Simulation summary

r2SCAN run on Tb₂Cu(SO₄)₂(OH)₄ (P2₁/c) finished: rms displacement along one axis at 0 K (Tb) = 0.031 Å, rms displacement along one axis at 0 K (Cu) = 0.043 Å, rms displacement along one axis at 0 K (H) = 0.136 Å, rms displacement along one axis at 0 K (S) = 0.041 Å, rms displacement along one axis at 0 K (O) = 0.061 Å